r2SCAN meta-GGA gives Co5Ni4Pt4 (I4/m, no. 87) an absolute local spin moment on Co including SOC of 2.09 μ_B, an absolute local spin moment on Ni including SOC of 0.87 μ_B, an absolute local spin moment on Pt including SOC of 0.34 μ_B and a net spin moment with SOC of 14.30 μB per formula unit.

r2SCAN+U gives CoO5RaY2 (Immm, no. 71) an absolute local spin moment on Co including SOC of 2.45 μ_B.

r2SCAN+U gives Tl2WF7 (Cc) an absolute local spin moment on W including SOC of 0.46 μ_B and a net spin moment with SOC of 0.97 μB per formula unit.

r2SCAN+U gives AmO4W (C2/c, no. 15) an absolute local spin moment on Am including SOC of 5.33 μ_B, an absolute local spin moment on W including SOC of 0.41 μ_B and a net spin moment with SOC of 6.83 μB per formula unit.